Simulation summary

crystal & symmetry & system & functional & remark & calculated band gap [eV] \\
\hline
Ge1 S1 Se1 Sn1 & P2/m & - & LAK & - & 0.00 \\
La1 O4 W1 & Cmmm & - & HSE06 & - & 0.00 \\
Al5 In1 P3 Sb3 & P3m1 & - & LDA & - & 0.00 \\
Ag6 As2 Sr1 & P4/mmm & P = 12 GPa & HSE06 & - & 0.00 \\
Bi3 Ni1 Rh4 Sr2 & P$\bar{4}$m2 & constrained to the Sr$_{2}$Rh$_{4}$NiSb$_{3}$ lattice & PBEsol+DMFT & - & 0.00 \\
Ir8 S7 Te5 & P1 & -2.4% isotropic strain within the (001) plane & r2SCAN & doubtful: the gap is so narrow that the bands may be crossed or inverted & 0.05 \\
Li2TiCl6 & P-31m & - & HSE06+D3 & - & 3.60 \\
MnFePdNi5 & P4/mmm & - & PBEsol & - & 0.00 \\